Simulation summary

## bare TiN(100), B atom (bonded to 3 C, and to N of the surface) of intact adsorbed BMe3, coverage 0.86 per nm²
r2SCAN ΔSCF on r2SCAN+rVV10 geometries results
remark: not checked against measurements
initial-state part of the B 1s shift (relative to B bonded to 3 C in gaseous BMe3, after adding the adsorbate-free surface's work function): -0.09 eV